Calculations on ordered Mg0.25Cd0.25Zn0.5Te (space group Amm2) with DFT-HSE06 yield a calculated bandgap of 2.09 eV.